- monoclinic ZrO2 in P21/c, La on Zr's site next to a vacancy of O, charge +2, spin 1/2, on the O site with 3 Zr at a mean 2.09 Å, about C1 symmetry, nucleus: Zr with 6 O at 1.98 to 2.15 Å, 2.15 Å from the atom with the most spin: DD-PBE0 on HSE06 geometries (remark: the isotropic part lacks core polarization) ⁹¹Zr anisotropic hyperfine coupling constant b (A∥ = a + 2b) 0.30 MHz